LiSr3Bi2H in Pnma was studied in r²SCAN+rVV10, where its mean Bader basin volume V_Bader of Li equals 3.9 Å³, its mean Bader basin volume V_Bader of Sr equals 21.7 Å³, its mean Bader basin volume V_Bader of Bi equals 59.2 Å³ and its mean Bader basin volume V_Bader of H equals 14.3 Å³. Within r²SCAN, VMoC in P3m1 is found to have a mean Bader basin volume V_Bader of V of 9.9 Å³, a mean Bader basin volume V_Bader of Mo of 15.2 Å³ and a mean Bader basin volume V_Bader of C of 9.8 Å³. AgCr(SeO3)2 in Pna21 was studied in r²SCAN+U, where its mean Bader basin volume V_Bader of Ag equals 18.2 Å³, its mean Bader basin volume V_Bader of Cr equals 7.7 Å³, its mean Bader basin volume V_Bader of Se equals 13.8 Å³ and its mean Bader basin volume V_Bader of O equals 14.0 Å³. Ba4CaInAl5 in P-6m2 was studied in r²SCAN, where its mean Bader basin volume V_Bader of Ba equals 30.4 Å³, its mean Bader basin volume V_Bader of Ca equals 19.1 Å³, its mean Bader basin volume V_Bader of In equals 62.8 Å³ and its mean Bader basin volume V_Bader of Al equals 28.2 Å³. Within r²SCAN, Ba3CaMg4 in P4/mmm is found to have a mean Bader basin volume V_Bader of Ba of 36.4 Å³, a mean Bader basin volume V_Bader of Ca of 19.4 Å³ and a mean Bader basin volume V_Bader of Mg of 46.2 Å³. Within r²SCAN, Mn3Ir4Al in Pmmm is found to have a mean Bader basin volume V_Bader of Mn of 9.3 Å³, a mean Bader basin volume V_Bader of Ir of 19.6 Å³ and a mean Bader basin volume V_Bader of Al of 4.3 Å³. vanadium dioxide(M1) was studied in r²SCAN+U, where its mean Bader basin volume V_Bader of V equals 6.9 Å³ and its mean Bader basin volume V_Bader of O equals 11.4 Å³. Mg2ZnIn in P4/mmm was studied in r²SCAN, where its mean Bader basin volume V_Bader of Mg equals 7.3 Å³, its mean Bader basin volume V_Bader of Zn equals 31.4 Å³ and its mean Bader basin volume V_Bader of In equals 34.6 Å³. Li3Fe(CO3)(PO4) in P21/m was studied in r²SCAN+U, where its mean Bader basin volume V_Bader of Li equals 3.4 Å³, its mean Bader basin volume V_Bader of Fe equals 9.9 Å³, its mean Bader basin volume V_Bader of C equals 3.3 Å³, its mean Bader basin volume V_Bader of P equals 2.8 Å³ and its mean Bader basin volume V_Bader of O equals 15.2 Å³. Within r²SCAN+rVV10, claudetite II (arsenic trioxide) is found to have a mean Bader basin volume V_Bader of As of 17.3 Å³ and a mean Bader basin volume V_Bader of O of 15.1 Å³. TaMnCoIr in Pmmm was studied in r²SCAN, where its mean Bader basin volume V_Bader of Ta equals 13.2 Å³, its mean Bader basin volume V_Bader of Mn equals 10.8 Å³, its mean Bader basin volume V_Bader of Co equals 13.6 Å³ and its mean Bader basin volume V_Bader of Ir equals 20.3 Å³. Within r²SCAN, FeTi6N4 in Cmcm is found to have a mean Bader basin volume V_Bader of Fe of 19.7 Å³, a mean Bader basin volume V_Bader of Ti of 9.0 Å³ and a mean Bader basin volume V_Bader of N of 11.4 Å³. C13H10BrN3O3 in P-1 was studied in r²SCAN+rVV10, where its mean Bader basin volume V_Bader of C equals 8.8 Å³, its mean Bader basin volume V_Bader of H equals 5.4 Å³, its mean Bader basin volume V_Bader of O equals 16.5 Å³, its mean Bader basin volume V_Bader of N equals 14.1 Å³ and its mean Bader basin volume V_Bader of Br equals 32.8 Å³. Within r²SCAN, CuO (cupric oxide) in P42/mmc is found to have a mean Bader basin volume V_Bader of Cu of 10.6 Å³ and a mean Bader basin volume V_Bader of O of 11.0 Å³. Within r²SCAN, BaAu12Ga6 in R-3m is found to have a mean Bader basin volume V_Bader of Ba of 26.4 Å³, a mean Bader basin volume V_Bader of Au of 21.9 Å³ and a mean Bader basin volume V_Bader of Ga of 13.2 Å³. Cs3MnF5 in I4/mcm was studied in r²SCAN+U, where its mean Bader basin volume V_Bader of Cs equals 34.5 Å³, its mean Bader basin volume V_Bader of Mn equals 13.0 Å³ and its mean Bader basin volume V_Bader of F equals 17.7 Å³. HoCoGe in Pnma was studied in r²SCAN, where its mean Bader basin volume V_Bader of Ho equals 15.8 Å³, its mean Bader basin volume V_Bader of Co equals 15.5 Å³ and its mean Bader basin volume V_Bader of Ge equals 20.7 Å³. Within r²SCAN, Ba2YPtO6 in Fm-3m is found to have a mean Bader basin volume V_Bader of Ba of 22.5 Å³, a mean Bader basin volume V_Bader of Y of 11.6 Å³, a mean Bader basin volume V_Bader of Pt of 11.4 Å³ and a mean Bader basin volume V_Bader of O of 13.0 Å³. Within r²SCAN, Rh2NbIn in Fm-3m is found to have a mean Bader basin volume V_Bader of Rh of 18.1 Å³, a mean Bader basin volume V_Bader of Nb of 13.5 Å³ and a mean Bader basin volume V_Bader of In of 15.2 Å³. Ag5CuSe4 in Immm was studied in r²SCAN, where its mean Bader basin volume V_Bader of Ag equals 20.2 Å³, its mean Bader basin volume V_Bader of Cu equals 12.6 Å³ and its mean Bader basin volume V_Bader of Se equals 23.2 Å³. Within r²SCAN, La3Ni4P4 in Immm is found to have a mean Bader basin volume V_Bader of La of 20.1 Å³, a mean Bader basin volume V_Bader of Ni of 13.6 Å³ and a mean Bader basin volume V_Bader of P of 18.9 Å³. La5Au2Sn in I4/mcm was studied in r²SCAN, where its mean Bader basin volume V_Bader of La equals 27.3 Å³, its mean Bader basin volume V_Bader of Au equals 34.1 Å³ and its mean Bader basin volume V_Bader of Sn equals 44.0 Å³. Within r²SCAN+U, ZnVO3 in C2/c is found to have a mean Bader basin volume V_Bader of Zn of 10.2 Å³, a mean Bader basin volume V_Bader of V of 7.0 Å³ and a mean Bader basin volume V_Bader of O of 12.2 Å³. YCoGe2 in Immm was studied in r²SCAN, where its mean Bader basin volume V_Bader of Y equals 15.0 Å³, its mean Bader basin volume V_Bader of Co equals 14.7 Å³ and its mean Bader basin volume V_Bader of Ge equals 19.8 Å³.